Calculated properties

According to r²SCAN+D3(BJ), NbSn2S2Se4 (P3m1) (biaxially strained by +1.2% in the (0001) plane) has a perpendicular strain ε⊥ along the (0001) normal of -1.333 %.
At the HSE06+D3 level, OsHBr2Cl4 (C2/m) (biaxially strained by -1% in the (100) plane) shows a largest single-site spin moment (m_max) of 2.087 μB, an energy difference ΔE with respect to the unstrained lattice of 0.521 meV atom⁻¹ and an average in-plane stress (tensile positive) of -0.223 GPa.
According to BEEF-vdW, Ti3VSe3Te5 (P3m1) (remark: doubtful: it includes the strain energy of another functional's geometry) has a formation energy of -0.6 eV per atom.
At the r²SCAN level, Mo5Ni6Al (Immm) shows an average DOS within approximately ±0.4 eV of the Fermi level of 0.906 states/eV per atom, a VRH shear modulus G of 82.79 GPa, a Young's modulus (Voigt–Reuss–Hill average) of 222.2 GPa, a Poisson's ratio (Hill) of 0.342, an isotropic aggregate VP of 6.099 km s⁻¹ and a polycrystalline transverse sound velocity of 2.987 km s⁻¹.
At the PBEsol level, Ta2WSi3C6 (P3m1) (remark: doubtful: two programs disagree under PBEsol) shows an optical extinction coefficient at a wavelength of 589 nm of 1.328.
According to vdW-DF3-opt1, La2Pt (R-3m) has a cell volume per atom of 31 Å3/atom.
At the r²SCAN level, Ca3La6BC2Pb3 (C2/m) shows a mean distance between the lead site and the 12 closest atoms of 3.681 Å.
According to PBEsol, SnGeSe2 (R-3m) (+3% uniaxial strain along [11-20]) has an energy difference ΔE with respect to the unstrained lattice of 4.674 meV atom⁻¹ and a uniaxial tensile stress (negative in compression) of 2.141 GPa.